DFT results

OFR2 gives a neutral Rh vacancy in PdRh2Se4 (I41/amd) (28-atom cell, from the pure elements) (remark: doubtful: it includes the strain energy of another functional's geometry) a ΔE_f of 2.31 eV.
SOGGA predicts that neutral Vac_Co (site 1 of 5) in Co7Ge (Pmm2) (32-atom cell, Ge-rich) (remark: doubtful: it includes the strain energy of another functional's geometry) has a ΔE_f of 2.32 eV.
LDA predicts that neutral Vac_C (site 1 of 4) in ordered Ge1.75Si0.25C (P3m1) (36-atom cell, from the pure elements) (remark: doubtful: it includes the strain energy of another functional's geometry) has a ΔE_f of -3.12 eV.
WC predicts that neutral Vac_Zr (site 2 of 5) in Al3Zr12Hf (P4/mmm) (32-atom cell, from the pure elements) (remark: doubtful: it includes the strain energy of another functional's geometry) has a ΔE_f of 2.22 eV.
r2SCAN predicts that a neutral Sr interstitial in SrPdF6 (R-3) (32-atom cell, from the pure elements) has a ΔE_f of -7.36 eV.
PBEsol gives neutral C_i in ordered HfTa0.5Nb0.5C2 (R-3m) (32-atom cell, from the pure elements) a ΔE_f of 4.45 eV.
MACE-MPA-0 (machine-learned potential) gives a neutral Bi vacancy in a sheet of Bi2S2Se (35-atom cell, from the pure elements) a ΔE_f of 2.68 eV.
HSE06 predicts that a neutral In interstitial in RbHg2InTe4 (I222) (32-atom cell, from the pure elements) (remark: doubtful: it includes the strain energy of another functional's geometry) has a ΔE_f of 0.88 eV.
HSE06 gives neutral Vac_K in ordered Rb0.5K0.5CdAs (P4mm) (24-atom cell, from the pure elements) (remark: doubtful: it includes the strain energy of another functional's geometry) a ΔE_f of 1.74 eV.
MACE-MPA-0 (machine-learned potential) predicts that neutral Vac_Sn in Sn3Sb4 (P-43m) (28-atom cell, Sb-rich) has a ΔE_f of 0.56 eV.
MACE-MPA-0 (machine-learned potential) predicts that neutral Ni_i in half-Heusler BiNiGd (24-atom cell, from the pure elements) has a ΔE_f of 1.51 eV.
optB88-vdW gives neutral Vac_Sb (site 1 of 3) in Cu3AgSr2Sb4 (P-4m2) (30-atom cell, from the pure elements) (remark: doubtful: it includes the strain energy of another functional's geometry) a ΔE_f of 0.13 eV.
SCAN+rVV10 gives neutral Vac_Se in AlAgSe2 (P-4m2) (32-atom cell, from the pure elements) (remark: doubtful: it includes the strain energy of another functional's geometry) a ΔE_f of 2.51 eV.
LDA predicts that neutral Vac_Ge (site 3 of 13) in SnGe13 (Cm) (42-atom cell, Ge-rich) (remark: doubtful: it includes the strain energy of another functional's geometry) has a ΔE_f of 2.75 eV.
r2SCAN gives neutral Zn_i in GaZnZr4 (I422) (24-atom cell, from the pure elements) a ΔE_f of 1.96 eV.
r2SCAN predicts that neutral Zn_Sc in ordered Sc2Cd0.5Zn0.5O4 (F-43m) (28-atom cell, from the pure elements) has a ΔE_f of 7.64 eV.
r2SCAN+rVV10 predicts that neutral F_i in CoLaN3 (C2/m) (30-atom cell, from the pure elements) (remark: doubtful: it includes the strain energy of another functional's geometry) has a ΔE_f of -4.50 eV.
PBEsol predicts that neutral Vac_Ge (site 3 of 5) in ordered Ge0.75Si0.25 (C2) (24-atom cell, Ge-rich) has a ΔE_f of 2.11 eV.
r2SCAN gives neutral Vac_As (site 3 of 5) in AlGa5PAs5 (Cm) (36-atom cell, from the pure elements) a ΔE_f of 3.89 eV.
r2SCAN gives neutral Y_Ag in SnAg3Y3Se8 (R-3m) (30-atom cell, from the pure elements) a ΔE_f of -4.64 eV.
LDA predicts that a neutral Ni vacancy in Mo3Ni2N (P4132) (24-atom cell, from the pure elements) (remark: doubtful: it includes the strain energy of another functional's geometry) has a ΔE_f of 2.86 eV.
r2SCAN gives neutral Vac_Ta (site 1 of 3) in Ta5HfC5 (C2/m) (33-atom cell, from the pure elements) a ΔE_f of 3.58 eV.
PBEsol predicts that neutral Sn_Fe in Sc2FeSiSn (C2/m) (30-atom cell, from the pure elements) has a ΔE_f of 1.90 eV.
PET-OMat-S (machine-learned potential) gives a neutral Mg vacancy (next to 1 Se and 3 Te) in Mg2Cd2SeTe3 (C2) (32-atom cell, from the pure elements) a ΔE_f of 3.50 eV.